Computed values

* Ga4AlAs5 (I-4), +1.5% biaxial strain in the (001) plane, other dimensions held: SCAN conduction-band effective mass 0.05 m₀
* C6H4F4Br2N2 (P-1): DFT-LDA (remark: doubtful) conduction-band effective mass 7.67 m₀